Task: estimate the r2SCAN+rVV10 result for Gd:Hf₀.₂₅Zr₀.₇₅O₂ in the antipolar Pbca phase, 12.5 cation% Gd, with compensating V_O on 3.12% of O sites (stress-free, Zr₂₁Hf₇Gd₄O₆₂ SQS supercell, one configuration).
Answer: ECN(Gd) 6.8, mean bond length of gadolinium atoms 2.319 Å, ECN(Zr) 6.6, mean bond length of zirconium atoms 2.145 Å, ECN(Hf) 6.5 and mean bond length of hafnium atoms 2.120 Å